r2SCAN gives Cr₃GaS₆ (space group #156) a formation energy of -0.99 eV per atom.
r2SCAN+U gives Ba2YNi3O7 (space group Pmmm) a formation energy of -2.21 eV per atom.